First-principles data

formula  symmetry  case  measured  theory  result
SrEuZr2O6  R32  -  -  r2SCAN+U, with Eu²⁺ and U = 5 eV  lowest empty 4f level in r2SCAN+U 12.9 eV; r2SCAN+U energy of the highest occupied 4f state 2.1 eV
orthorhombic ytterbium diiodide (YbI₂)  Pnma, No. 62  -  -  DFT-HSE06  calculated minimum direct band gap 3.23 eV
tetragonal PbLi₂GeS₄  I4̄2m, No. 121  -  -  DFT-PBE  heat of formation -0.83 eV atom⁻¹
cubic AlCu₃S₄  P4̄3m, No. 215  -  -  derived from the RPA on formation and cohesion (on PBEsol's orbitals)  ΔE_f per S atom (RPA) -1.17 eV
tetragonal AlCo₄Fe₂As  P4/mmm, No. 123  transition: Curie  -  PBE linear response  θ_CW (linear response) 1150 K; spin-wave bandwidth (linear response) 755 meV; spin-wave stiffness D from linear response 303 meV Å²
trigonal Sn₂PtFe  P3̄m1, No. 164  -  -  DFT-PBE  heat of formation -0.22 eV atom⁻¹
KLiSe  P4/nmm  -  -  r2SCAN+rVV10  mass density 2.89 g/cm^3; energy relative to competing phases -59 meV/atom; energy of cohesion 3.16 eV atom⁻¹
trigonal Nb₂Sc₂Li₃C₃  P3̄m1, No. 164  -  -  DFT-r2SCAN  shear modulus of elasticity 31.3 GPa; Young's modulus E 78.6 GPa
rhombohedral Nb₆BaS₈  R3̄, No. 148  -  -  DFT-PBE  net spin moment 0.00 μ_B/atom
KMnGa2As  P4/nmm  -  -  DFT-r2SCAN  largest atomic magnetic moment 4.07 Bohr magnetons; saturation magnetic polarisation J_s 0.00 T; magnitude of the spin polarization at the Fermi level 0.0 %; energy gain of the FM state over the most stable alternative spin configuration -297 meV per magnetic atom
orthorhombic SnCaBa  Pnma, No. 62  -  -  DFT-HSE06  calculated band-gap energy 0.61 eV
orthorhombic SnNi₄Ge  Pmn2₁, No. 31  -  -  DFT-r2SCAN  compression modulus 166 GPa
KNa4BiO5  C2/m  -  -  r2SCAN+rVV10  net spin moment 0.00 μ_B/atom
monoclinic vanadium trioxide (V₂O₃)  C2/c, No. 15  -  cohesive energy 6.1761 eV per atom (monoclinic, 0 K); V2O3 (R-3c): density 4.843 g/cm³ (295.2 K)  DFT-r2SCAN  mass density 5.02 g/cm^3; energy of cohesion 6.22 eV atom⁻¹; density of states at the Fermi level 0.37 per eV per atom
tetragonal Mn₃NaO₄  I4̄, No. 82  -  -  r2SCAN+U  mass density 4.19 g/cm^3; energy relative to competing phases 133 meV/atom
orthorhombic Sn₃FeO₃N  Imm2, No. 44  -  -  r2SCAN+rVV10  heat of formation -1.01 eV atom⁻¹